Formula	Symmetry	Case	Functional	Remark	Result
gaseous AlF2	-	name: aluminium difluoride	r2SCAN-D4//ωB97X-D3(BJ)	not checked against measurements	ionization energy without geometry relaxation 9.66 eV; electron affinity at the fixed neutral geometry 1.52 eV; AEA 1.78 eV; negative-ion vertical detachment energy 2.08 eV
the gas-phase dissociative electron attachment e⁻ + 1-C4F8 → C2F5⁻ + C2F3	-	parent molecule: octafluoro-1-butene	PBE0-D3(BJ)//ωB97X-D3(BJ)	not checked against measurements	thermodynamic energy threshold E$_{thr}$ at 0 K 2.74 eV
α-Si3N4	P31c	vanadium (V, which isn't a vacancy) on Si's site, on the 6c site with 4 N neighbours at a mean 1.74 Å, with the pure elements as reservoirs	HSE06 hybrid DFT	a hybrid suits this metal reservoir poorly; not checked against measurements	formation energy (E$_{F}$ = E$_{g}$/2) 0.83 eV; ground-state defect charge for E$_{F}$ − E$_{V}$ = E$_{g}$/2 -1 e; defect formation energy of the +1 charge state for E$_{F}$ at the valence band edge -0.18 eV; defect formation energy of the 0 charge state for E$_{F}$ at the valence band edge 1.16 eV; defect formation energy of the -1 charge state for E$_{F}$ at the valence band edge 3.90 eV; defect formation energy of the -2 charge state for E$_{F}$ at the valence band edge 9.49 eV
the gas-phase dissociation LaHCl2 → LaHCl + Cl	-	-	PBE0-D3(BJ)//ωB97X-D3(BJ)	not checked against measurements	ΔE$_{diss}$(0 K) 5.25 eV
4H-SiC	-	Ti replacing Si, 4H phase, neutral defect at the cubic (k) Si site, averaged over crystal directions	PBEsol (partly with r2SCAN force constants) + T-matrix and Boltzmann transport	the same calculation in r2SCAN missed its lab check; from a small supercell, whose images affect the defect strongly	concentration of defects at which the phonon thermal conductivity at 300 K falls by 10% 6.3e+18 per cm³; concentration of defects at which the phonon thermal conductivity at 300 K falls by 50% 1.2e+20 per cm³
gas-phase reaction Ga(tBu)3 + H2O → Ga(tBu)2(OH) + isobutane	-	-	ωB97M-V//PBE0-D3(BJ)	not checked against measurements	ΔH$_{rxn}$ at 298 K -106.4 kJ mol⁻¹; Gibbs energy change on reaction at 298 K and 1 bar -120 kJ mol⁻¹; Gibbs energy change on reaction at 500 K and 1 bar -129 kJ mol⁻¹; Gibbs energy change on reaction at 700 K and 1 bar -138 kJ mol⁻¹
Pca2_1 Hf$_{0.5}$Zr$_{0.5}$O$_{2}$ (111) slab in vacuum (5 cation layers)	-	P$_{s}$ along c, interleaved Hf and Zr atomic layers, double-sided NH$_{3}$ adsorption, 3 per side per 45 Å² cell	r2SCAN+rVV10	not checked against measurements	mean bond length of oxygen with 4 cation neighbours on the positively polarised face 2.20 Å; mean Bader charge q$_{B}$ of μ_4-O at the surface on the positive side of the polarization -1.36 e
interstitial H near the interface of Al2O3 on GaN(0001)	-	3.7 Å into the amorphous Al2O3 from interface 1, the Ga face, (0001), of GaN against Al2O3, bonded to 1 O at charge +1, bonded to 2 Al at charge -1	HSE06 hybrid DFT	one site in one model; its depth differs with its charge; this method missed its lab check	Hubbard U of the defect level, U_eff, with q = 0 as the middle charge state -3.62 eV
amorphous InGaZnO_x (In/Ga/Zn molar ratio 1/3/2)	-	Zn atom (bonded to 4 O at 1.91 to 2.14 Å), quenched structure 5, no defects	r2SCAN with semicore states	such values missed their lab check; a learned potential made the glass	zinc-67 quadrupolar coupling C_Q 31.1 MHz
initially bare MgO(100), after adsorbing 0.7 HCl per nm²	-	reaction HCl(g) → HCl(surface, split or whole), 1.41 nm² cell	HSE06//r2SCAN+rVV10	not checked against measurements	mean reaction energy between zero coverage and this coverage -1.18 eV
Au$_{3}$Cd	Pm$\bar{3}$m	at the r2SCAN equilibrium geometry	HSE06 + Boltzmann transport with a constant mean free path	not checked against measurements	transverse orbital magnetoresistance ratio averaged over three axes for field times mean free path of 100 T nm 2.3 %; transverse orbital magnetoresistance ratio averaged over three axes for field times mean free path of 1000 T nm 42 %; orbital Δρ$_{∥}$/ρ$_{0}$ averaged over three axes at Bℓ = 100 T·nm 1.2 %; orbital Δρ$_{∥}$/ρ$_{0}$ averaged over three axes at Bℓ = 1000 T·nm 17 %
chain-C6 adsorbed on Al/Ir-terminated IrAl(110)	-	chain-C6: a chain of bare carbon atoms	rev-vdW-DF2	-	Bader net charge Q$_{ads}$ -1.57 e; work function shift on adsorption at 1 adsorbate per 1.02 nm² 0.01 eV; ω$_{max}$ of the adsorbate (harmonic) 1920 1/cm
Si$_{0.5}$Ge$_{0.5}$(100)-(2×1):H (1 H per dimer atom)	-	reaction Si-H* + Si2H6 → Si-SiH2(SiH3)* + H2, 1.22 nm² slab cell, gas phase at 10 Pa	transition-state theory on optB88-vdW//r2SCAN+rVV10	r2SCAN+rVV10 missed its lab check on sticking probabilities; one random arrangement of the alloy; other bonds change too; with estimated vibrations	log10 of the net rate per site in s⁻¹ at 150 °C, ignoring competing reactions -18.4; log10 of the net rate per site in s⁻¹ at 250 °C, ignoring competing reactions -14.7; log10 of the net rate per site in s⁻¹ at 350 °C, ignoring competing reactions -12.1; log10 of the net rate per site in s⁻¹ at 450 °C, ignoring competing reactions -10.3
underdense amorphous InGaZnO$_{4}$ of density 5.24 g/cm³	-	Ga atom (neighbours O at 1.82, 1.85 and 1.89 Å; nearest metal Zn at 2.71 Å; 1.74 Å from the defect) with the most spin in its sphere at an O vacancy (charge +1; the missing O was bonded to 1 In, 1 Ga and 1 Zn; nearest metals Ga at 1.7 Å, In at 2.2 Å, Zn at 3.0 Å, Zn at 3.4 Å and Zn at 3.8 Å)	r2SCAN meta-GGA	a learned potential made the glass; this form is never the stable one in HSE06	integrated s spin density within the atom's PAW sphere 0.092 electrons; l = 1 projected spin population in the atom's PAW augmentation sphere 0.112 electrons; d-orbital spin population in the atom's PAW sphere 0.003 electrons
gaseous Fe(OH)(Me-amd)⁻	-	quartet, rearranged, anion of: (N,N'-dimethylacetamidinato)(hydroxo)iron	ωB97X-D3(BJ)	-	d(Fe–O) 1.857 Å; closest Fe-N distance 1.979 Å
AlB2-type HfB$_{2}$	-	-	r2SCAN+rVV10//rev-vdW-DF2	not checked against measurements	ΔG$_{f}$(200 °C), harmonic approximation -1.083 eV atom⁻¹; ΔG$_{f}$(300 °C), harmonic approximation -1.079 eV atom⁻¹; ΔG$_{f}$(400 °C), harmonic approximation -1.076 eV atom⁻¹
reaction Ta((CH3)3CN)(N(CH3)2)(NH2)* → Ta((CH3)3CN)(NH2)* + N(CH3)2* on N-terminated ε-TaN(10-11)	-	-	optB88-vdW//rev-vdW-DF2	this method puts whole depositions too far uphill	energy change of the surface reaction, each species adsorbed on its own -0.06 eV
gas-phase reaction NbO(NEtMe)3 → NbO(NEtMe)2 + NEtMe	-	-	a collision-limit estimate on CCSD(T)//PBE0-D3(BJ)	not checked against measurements	log10 of an upper bound on the high-pressure rate constant in s⁻¹ at 200 °C -18.0; log10 of an upper bound on the high-pressure rate constant in s⁻¹ at 300 °C -11.2; log10 of an upper bound on the high-pressure rate constant in s⁻¹ at 400 °C -6.4
Cu on a grain-boundary Al site in L12 Al$_{3}$Sc (Σ11 symmetric tilt, plane (113), axis [1$\bar{1}$0])	-	replacing Al at the most compressed boundary site, coverage of one solute atom per 1.11 nm²	r2SCAN meta-GGA	not checked against measurements	ΔE$_{seg}$ from a substitutional site in bulk Al$_{3}$Sc (negative = attractive) 0.21 eV
clean TiN(100)	-	reaction MoOCl4 → MoOCl3* + Cl* at a full inhibitor layer of butanethiol (bound by BuSH → C4H9S* + ½ H2; 5.6 per nm²), less one molecule per cell,, 1.78 nm² slab cell, gas phase at 10 Pa	transition-state theory on rev-vdW-DF2//r2SCAN+rVV10	not checked against measurements; from a constrained structure, not a true saddle; the adsorbed precursor is ionized, so this holds only at about one per cell; the inhibitors move aside, over an unknown barrier; the reference layer relaxed to a lower form; the top may be a constrained point on the way into the layer; with estimated vibrations	Arrhenius activation energy of the reaction from the adsorbed state at 400 °C 0.33 eV; log10 k$_{fwd}$ (k$_{fwd}$ in s⁻¹, adsorbed reactant) at 400 °C 9.7; log10 of the gross forward rate per site in s⁻¹ at 400 °C, not corrected for the reverse reaction 3.0
pyrrole adsorbed on hydroxylated monoclinic ZrO2(-111), with 4.5 bridging OH per nm²	-	coverage 0.75 per nm², intact	HSE06-D3//r2SCAN+rVV10	not checked against measurements	adsorption energy, defined as E(adsorbate/surface) − E(surface) − E(free adsorbate) -1.08 eV
Hf(OMe)4 adsorbed on amorphous SiO2 with 2.1 OSiMe3 and 2.1 OH per nm²	-	coverage 0.69 per nm², intact	HSE06-D3//r2SCAN+rVV10	not checked against measurements; one small patch, and a learned potential made the glass; counts from the monomer, though the vapour can be largely dimers; the surface is metastable, as it has a lower form; at best metastable, as a reacted form is lower in r2SCAN+rVV10	adsorption energy, defined as E(adsorbate/surface) − E(surface) − E(free adsorbate) -1.20 eV
antipolar orthorhombic (Pbca) HfO2 with Ca on 3.12% of the cation sites and compensating vacancies on 1.56% of the O sites	-	stress-free, one quasi-random Hf31CaO63 cell	r2SCAN+rVV10	not checked against measurements	energy relative to the polar orthorhombic Pca2_1 phase -17.7 meV per formula unit
reaction Ti(N(CH3)2)3(Cp)* → Ti(cyclo[CCHCHCHCH])(N(CH3)2)3* + H* on Si-terminated TiSi(210) (axes b < c < a)	-	-	RPBE//rev-vdW-DF2	this method puts whole depositions too far uphill	energy change of the surface reaction, each species adsorbed on its own -0.08 eV